First-principles data

## triclinic (SF2)(N3S3F3) in P1
r2SCAN+D4 results
crystallographic density Dx: 2.25 g/cc

## hexagonal K2OsO4 in P-62m
r2SCAN meta-GGA results
crystallographic density Dx: 4.96 g/cc
cohesive energy per atom: 4.59 eV per atom

## cubic Ba2ScReO6 in Fm-3m
r2SCAN meta-GGA results
crystallographic density Dx: 7.35 g/cc
cohesive energy per atom: 6.22 eV per atom
DOS at the Fermi level: 0.38 per eV per atom

## monoclinic CsFeO2 in Cc
PBE+U results
crystallographic density Dx: 4.81 g/cc

## tetragonal Cs2SrI4 in I4/mmm
r2SCAN+rVV10 results
crystallographic density Dx: 3.76 g/cc
energy relative to the most stable decomposition products: 54 meV per atom
cohesive energy per atom: 3.16 eV per atom

## monoclinic Co2Ga2Se2S3 in C2
r2SCAN meta-GGA results
crystallographic density Dx: 4.44 g/cc
energy relative to the most stable decomposition products: 31 meV per atom
cohesive energy per atom: 3.84 eV per atom

## Mn6Ir2N in P4/mmm
r2SCAN meta-GGA results
crystallographic density Dx: 10.44 g/cc
energy relative to the most stable decomposition products: 17 meV per atom
cohesive energy per atom: 4.69 eV per atom
DOS at the Fermi level: 0.45 per eV per atom

## tetragonal Sc5Ta5Os6Pt2 in P4mm
r2SCAN meta-GGA results
crystallographic density Dx: 14.75 g/cc
energy relative to the most stable decomposition products: 16 meV per atom
cohesive energy per atom: 7.37 eV per atom
DOS at the Fermi level: 0.29 per eV per atom

## rhombohedral Bi2Se3 in R-3m
r2SCAN+D4 results
crystallographic density Dx: 7.41 g/cc
energy relative to the most stable decomposition products: -73 meV per atom
measured: density = 7500 kg/m³

## orthorhombic CoReO4 in Cmmm
r2SCAN meta-GGA results
crystallographic density Dx: 8.25 g/cc
energy relative to the most stable decomposition products: 66 meV per atom
cohesive energy per atom: 5.46 eV per atom
DOS at the Fermi level: 0.04 per eV per atom

## tetragonal Ca3Mn3SnGe2 in P4/nmm
r2SCAN+rVV10 results
crystallographic density Dx: 4.54 g/cc
energy relative to the most stable decomposition products: 14 meV per atom
cohesive energy per atom: 3.77 eV per atom

## tetragonal LaCoSb2 in P4/nmm
DFT (PBE) results
crystallographic density Dx: 7.45 g/cc
energy relative to the most stable decomposition products: 43 meV per atom
cohesive energy per atom: 4.32 eV per atom
DOS at the Fermi level: 0.61 per eV per atom